DFT results

At the HSE06 level, a Cr interstitial defect in ordered Ge₀.₂₅Si₀.₇₅ [#115] (an ordered alloy, with the pure elements as reservoirs) (remark: a lower state may be missing; a hybrid suits this metal reservoir poorly; not checked against measurements) shows a defect formation energy with EF halfway between the VBM and CBM of 1.43 eV, a most stable charge state with the Fermi level at midgap of 1 e, an energy of formation for net charge +1 with the electron chemical potential at the VBM of 0.97 eV and an energy of formation for net charge 0 with the electron chemical potential at the VBM of 1.88 eV.
At the HSE06 level, Se-site P in 2H-WSe₂ (with the pure elements as reservoirs) (remark: not checked against measurements) shows a defect formation energy with EF halfway between the VBM and CBM of 0.81 eV, a most stable charge state with the Fermi level at midgap of -1 e, an energy of formation for net charge 0 with the electron chemical potential at the VBM of 1.35 eV and an energy of formation for net charge -1 with the electron chemical potential at the VBM of 1.57 eV.